Simulation summary

[hybrid DFT (HSE06)] Cr2OCl2 (Fddd): calculated E_gap = 3.86 eV